BiSb2As5Te6 [Pm, No. 6]; SCAN+rVV10 (remark: doubtful: it relaxed to a cell whose proportions differ from the given one's by over 8%); mixing energy relative to Bi3As5Te6 and Sb3As5Te6 in the Pm structure: 1.128 meV atom⁻¹
Bi2SbAs5Te6 [Pm]; SCAN+rVV10 (remark: doubtful: it relaxed to a cell whose proportions differ from the given one's by over 8%); mixing energy relative to Bi3As5Te6 and Sb3As5Te6 in the Pm structure: -0.380 meV atom⁻¹